## Fe3N2S in Imm2
DFT (r2SCAN) results
magnetization M: 0.00 μ_B/atom